DFT results

Q: What does PET-OMat-S (machine-learned potential) give for Fe6O (space group P-31m)?
A: The wavenumber of the lowest-lying optical phonon at the Brillouin zone centre (negative if imaginary) is 82.70 1/cm.

Q: What does r²SCAN give for Zn₂Cr₄CN (space group P3̄m1)?
A: The wavenumber of the lowest-lying optical phonon at the Brillouin zone centre (negative if imaginary) is 89.40 1/cm.

Q: What does PET-OMat-S (machine-learned potential) give for NbTiSn2Se8 (space group C2/m)?
A: The wavenumber of the lowest-lying optical phonon at the Brillouin zone centre (negative if imaginary) is -118.7 1/cm.

Task: estimate the GGA-PBEsol result for GaLuB₂O₆ (space group R3̄).
Answer: wavenumber of the lowest-lying optical phonon at the Brillouin zone centre (negative if imaginary) 129.2 1/cm, average high-frequency dielectric constant 3.624, n∞ (orientational average) 1.904 and double refraction (ne − no) -0.098

Task: estimate the MACE-MPA-0 (machine-learned potential) result for NbBiCa₂O₆ (space group C2/m).
Answer: wavenumber of the lowest-lying optical phonon at the Brillouin zone centre (negative if imaginary) -111.2 1/cm

Task: estimate the PET-MAD-S 1.6 (machine-learned potential) result for cubic TiH₂ (+2% axial strain in the [110] direction).
Answer: wavenumber of the lowest-lying optical phonon at the Brillouin zone centre (negative if imaginary) 1125 1/cm

Q: What does GGA-PBEsol give for ordered Tl₂Cd₀.₅Hg₀.₅S₂ (space group P2/m)?
A: The wavenumber of the lowest-lying optical phonon at the Brillouin zone centre (negative if imaginary) is 13.18 1/cm, the onset energy of strong light absorption (abs. coeff. 10/μm) is 1.716 eV, the optical reflectivity at a wavelength of 589 nm is 40.70 %, the refractive index n (λ = 589 nm) is 4.294, the imaginary part of the refractive index at 589 nm is 0.968 and the refractive index n (λ = 193 nm) is 1.059.

Q: What does r²SCAN+rVV10 give for Pt₂HfSe₅Te (space group P3m1)?
A: The wavenumber of the lowest-lying optical phonon at the Brillouin zone centre (negative if imaginary) is 20.28 1/cm.